Computed values

Crystal; Symmetry; Case; Theory; Remark; Result
Ba2HfOS3; Immm; -; revTPSS; -; directionally averaged hole effective mass (harmonic mean) 0.628 m_e
MgZnS2; P3m1; -; LDA; -; directionally averaged hole effective mass (harmonic mean) 0.497 m_e
Ga3Al5P7As; R3m; -1.5% biaxial strain in the (0001) plane; r2SCAN; -; "directionally averaged hole effective mass (harmonic mean) 0.390 m_e; E_strained − E_unstrained 6.154 meV/atom; average in-plane normal stress (+ tensile, − compressive) -3.186 GPa"
YAl6BN8; P3m1; -; PBEsol; -; directionally averaged hole effective mass (harmonic mean) 1.178 m_e
CsNa5As2; Immm; -; HSE06; doubtful; directionally averaged hole effective mass (harmonic mean) 0.298 m_e
HfTiSnS6; P3m1; -; LDA; -; directionally averaged hole effective mass (harmonic mean) 0.837 m_e
La2TaNbO8; C2; +1.6% (100) biaxial strain, out-of-plane dimension fixed; SCAN; doubtful; directionally averaged hole effective mass (harmonic mean) 1.775 m_e
RbBaCl3; P4/mbm; -; r2SCAN; doubtful: two programs disagree under PBEsol; directionally averaged hole effective mass (harmonic mean) 2.794 m_e
CCl3F3Pb; C2/m; -; rVV10; -; directionally averaged hole effective mass (harmonic mean) 2.985 m_e
Ag2CdZn3Ga2S8; P1; external pressure of 4 GPa; r2SCAN; -; directionally averaged hole effective mass (harmonic mean) 0.566 m_e
InGaWO6; P-31c; -; vdW-DF-cx; doubtful; directionally averaged hole effective mass (harmonic mean) 2.009 m_e
CuCNS; P63mc; -2.4% uniaxial strain along [1-100]; WC; -; "directionally averaged hole effective mass (harmonic mean) 0.750 m_e; E_strained − E_unstrained 1.327 meV/atom"
Mg2V2O7; P-1; +1% uniaxial strain along [010]; r2SCAN+rVV10; doubtful; directionally averaged hole effective mass (harmonic mean) 2.488 m_e
C14H12N2O4; P-1; (001) in-plane biaxial strain of -0.8%; r2SCAN+D3(BJ); -; "directionally averaged hole effective mass (harmonic mean) 3.580 m_e; E_strained − E_unstrained 0.009 meV/atom; average in-plane normal stress (+ tensile, − compressive) -0.089 GPa"
C16H8N2; P-1; at 1 GPa; LDA; -; directionally averaged hole effective mass (harmonic mean) 2.672 m_e
AgLi2IrH6; P-3m1; -; r2SCAN; -; directionally averaged hole effective mass (harmonic mean) 0.674 m_e
LaInSe2; R3m; -; PBEsol; -; directionally averaged hole effective mass (harmonic mean) 0.286 m_e
LiAlSe2; I-42d; -2.4% strain along [100], no Poisson relaxation; PBEsol; -; "directionally averaged hole effective mass (harmonic mean) 0.534 m_e; E_strained − E_unstrained 2.689 meV/atom; axial stress under uniaxial loading (tensile positive) -1.391 GPa"
Mg3ZnPb2S4Se2; P1; +1.5% (001) biaxial strain, out-of-plane dimension fixed; PBEsol; -; "directionally averaged hole effective mass (harmonic mean) 1.195 m_e; E_strained − E_unstrained 3.456 meV/atom; average in-plane normal stress (+ tensile, − compressive) 1.459 GPa"
C10H16N2O2; P-1; external pressure of 1 GPa; rVV10; doubtful; directionally averaged hole effective mass (harmonic mean) 4.679 m_e
C4H10N2S4; P2_1/c; shear strain of +1.5% between the [010] and [001] directions; r2SCAN+D3(BJ); -; "directionally averaged hole effective mass (harmonic mean) 1.334 m_e; E_strained − E_unstrained 0.159 meV/atom; τ 0.273 GPa"
w-AlN; -; shear strain of +3.38% between the [11-20] and [1-100] directions; GLLB-SC; -; directionally averaged hole effective mass (harmonic mean) 0.759 m_e
delafossite CuGaO2; -; shear strain of +3.38% between the [1-100] and [0001] directions; SOGGA11; doubtful; directionally averaged hole effective mass (harmonic mean) 1.030 m_e
NaLiTa2S4; P-3m1; -; PBEsol; -; "directionally averaged hole effective mass (harmonic mean) 0.616 m_e; GH 59.99 GPa; VRH Young's modulus 147.2 GPa; elastic modulus C11 199.6 GPa; elastic modulus C12 52.66 GPa"
KTl2TaSe4; I-42m; -; GAM; -; "directionally averaged hole effective mass (harmonic mean) 1.316 m_e; elastic modulus C11 36.86 GPa; elastic modulus C12 6.95 GPa; elastic modulus C13 7.77 GPa; elastic modulus C33 26.41 GPa"
Ge2TiSiO8; Pmmm; -; LDA; -; directionally averaged hole effective mass (harmonic mean) 1.515 m_e
InSeBr; P3m1; -; WC; doubtful; directionally averaged hole effective mass (harmonic mean) 0.479 m_e
Pb3ZrTiSnO9; Cm; (010) in-plane biaxial strain of -1%; AM05; -; directionally averaged hole effective mass (harmonic mean) 0.692 m_e
CO2; Pa-3; -; rev-vdW-DF2; doubtful; directionally averaged hole effective mass (harmonic mean) 4.569 m_e
double perovskite Cs2AgAuCl6; I4/mmm; -; optB88-vdW; -; directionally averaged hole effective mass (harmonic mean) 0.360 m_e
Ca3AlO4F; I4/mcm; -; PBEsol; -; directionally averaged hole effective mass (harmonic mean) 1.802 m_e
LiNb13O33; C2/m; -; r2SCAN+D3(BJ); -; directionally averaged hole effective mass (harmonic mean) 7.887 m_e